DFT results

With DFT-PBEsol, we obtain for ScZnGaO4 in R3m, no. 160 (constrained to the ScZnInO4 lattice) a calculated minimum direct energy gap of 1.322 eV.

With MACE-MPA-0 (machine-learned potential), we obtain for Li2Pd3SC8 in R-3m, no. 166 (remark: doubtful: it relaxed to a cell whose proportions differ from the given one's by over 8%) an E_form of 1.30 eV/atom.

Calculations on ScZn2Se3F in P-6m2, no. 187 with DFT-PBEsol yield a calculated minimum direct energy gap of 1.225 eV.

Calculations on a 2D sheet of ordered TiS0.5Se1.5 with DFT (LDA) yield a work function of 5.60 eV.